DFT results

At the r²SCAN level, an interstitial hydrogen atom (H_i) in ReNb (space group Pm-3m) shows a change of the cell's net moment with one H atom added of 0.00 μB.
According to r²SCAN, an interstitial hydrogen atom (H_i) in Mo6KN9 (space group P-62m) has a change of the cell's net moment with one H atom added of 0.00 μB.
According to BEEF-vdW, an interstitial hydrogen atom (H_i) in NiLu2Ge6 (space group C2/m) has a change of the cell's net moment with one H atom added of 0.00 μB.
At the r²SCAN level, an interstitial hydrogen atom (H_i) in Sn8Co8MoNb7 (space group F-43m) shows a change of the cell's net moment with one H atom added of 0.00 μB.
At the r²SCAN level, an interstitial hydrogen atom (H_i) in MgY4As4Te (space group I4/mmm) shows a change of the cell's net moment with one H atom added of 0.00 μB.
At the BEEF-vdW level, an interstitial hydrogen atom (H_i) in Al7Cu16LaCa5 (space group I4mm) shows a change of the cell's net moment with one H atom added of 0.00 μB.
According to r²SCAN, interstitial H in Fe2Co (space group I4/mmm) has a change of the cell's net moment with one H atom added of 0.16 μB and a net moment lost on adding one H atom of -0.16 μB.
At the r²SCAN level, interstitial H in Ni2Ga3 (space group P-3m1) shows a change of the cell's net moment with one H atom added of 0.00 μB.
At the r²SCAN level, an interstitial hydrogen atom (H_i) in CuRh5 (space group P4/mmm) shows a change of the cell's net moment with one H atom added of 0.00 μB.
According to r²SCAN, an interstitial hydrogen atom (H_i) in W2TiB4 (space group P4_2/mmc) has a change of the cell's net moment with one H atom added of 0.00 μB.
According to BEEF-vdW, an interstitial hydrogen atom (H_i) in Sn4AgPt3 (space group P6_3/mmc) has a change of the cell's net moment with one H atom added of 0.00 μB.
At the r²SCAN level, an interstitial hydrogen atom (H_i) in Al4CuPt (space group P4/mmm) shows a change of the cell's net moment with one H atom added of 0.00 μB.
At the SCAN level, interstitial H in antifluorite Mg2Ge (space group Fm-3m) shows a change of the cell's net moment with one H atom added of 0.00 μB.
According to r²SCAN, an interstitial hydrogen atom (H_i) in SnFe3 (space group Pm-3m) has a change of the cell's net moment with one H atom added of 0.09 μB and a net moment lost on adding one H atom of -0.09 μB.
According to r2SCAN+rVV10, interstitial H in Rh4SbAs3 (space group Pm) has a change of the cell's net moment with one H atom added of 0.00 μB.
According to r²SCAN, an interstitial hydrogen atom (H_i) in Nb11HfN20 (space group Pm) has a change of the cell's net moment with one H atom added of 0.00 μB.